{"formula": "Cr3NiSi4", "sg": "R3, rhombohedral", "xc": "r²SCAN", "net magnetic moment μ [μ_B/atom]": 0.0}
{"formula": "BaCuO2", "sg": "I41/amd", "xc": "r²SCAN+U", "net magnetic moment μ [μ_B/atom]": 0.0}
{"formula": "ZnSbCl7", "sg": "R3m, rhombohedral", "xc": "r²SCAN+rVV10", "net magnetic moment μ [μ_B/atom]": 0.0}
{"formula": "Hf3Ti4Fe16Cu", "sg": "P-43m", "xc": "r²SCAN", "net magnetic moment μ [μ_B/atom]": 1.2}
{"formula": "YPtCrO5", "sg": "I4/mmm, tetragonal", "xc": "r²SCAN+U", "net magnetic moment μ [μ_B/atom]": 0.0}
{"formula": "HoFe4Al8", "sg": "I4/mmm, tetragonal", "xc": "r²SCAN", "remark": "4f moments left out", "net magnetic moment μ [μ_B/atom]": 0.5}
{"formula": "Li4Ti5Sb2Te5", "sg": "R-3m, rhombohedral", "xc": "r²SCAN", "net magnetic moment μ [μ_B/atom]": 0.0}
{"formula": "K4AgCuSiF12", "sg": "P2/m, monoclinic", "xc": "r²SCAN+U+rVV10", "net magnetic moment μ [μ_B/atom]": 0.0}
{"formula": "Mg2Co", "sg": "Fm-3m", "xc": "r²SCAN", "net magnetic moment μ [μ_B/atom]": 0.0}
{"formula": "Y3Si6N11", "sg": "P4bm, tetragonal", "xc": "r²SCAN", "net magnetic moment μ [μ_B/atom]": 0.0}
{"formula": "HfNbNi2", "sg": "R-3m, rhombohedral", "xc": "r²SCAN", "net magnetic moment μ [μ_B/atom]": 0.0}
{"formula": "chalcopyrite LiGaTe2", "sg": "I-42d", "xc": "r²SCANh", "net magnetic moment μ [μ_B/atom]": 0.0}
{"formula": "magnesium nitride", "sg": "C2/m, monoclinic", "xc": "r²SCAN", "net magnetic moment μ [μ_B/atom]": 0.0}
{"formula": "SrLa2MnO6", "sg": "C2, monoclinic", "xc": "r²SCAN+U", "net magnetic moment μ [μ_B/atom]": 0.0}
{"formula": "Ta3MoNi8Ga4", "sg": "Pm-3m, cubic", "xc": "r²SCAN", "net magnetic moment μ [μ_B/atom]": 0.0}
{"formula": "Sb2O5", "sg": "C2/c", "xc": "r²SCAN+rVV10", "net magnetic moment μ [μ_B/atom]": 0.0}
{"formula": "AlGe5Bi2", "sg": "P1, triclinic", "xc": "r²SCAN+rVV10", "net magnetic moment μ [μ_B/atom]": 0.0}
{"formula": "ordered In0.25Al0.75N", "sg": "Pc, monoclinic", "xc": "r²SCAN", "net magnetic moment μ [μ_B/atom]": 0.0}
{"formula": "Ca3ScAlSb4", "sg": "Pnnm, orthorhombic", "xc": "r²SCAN", "net magnetic moment μ [μ_B/atom]": 0.0}
{"formula": "GdIrO3", "sg": "Imma", "xc": "r²SCAN", "net magnetic moment μ [μ_B/atom]": 1.4}
{"formula": "SiO(NO3)2", "sg": "P21", "xc": "r²SCAN+rVV10", "net magnetic moment μ [μ_B/atom]": 0.0}
{"formula": "La5YGe4", "sg": "I4/mcm, tetragonal", "xc": "r²SCAN", "remark": "the magnetic order is undecided", "net magnetic moment μ [μ_B/atom]": 0.1}
{"formula": "GaAl2V3O12", "sg": "P-1, triclinic", "xc": "HSE", "net magnetic moment μ [μ_B/atom]": 0.0}
{"formula": "ScSn2O3F", "sg": "Cm, monoclinic", "xc": "r²SCAN", "net magnetic moment μ [μ_B/atom]": 0.0}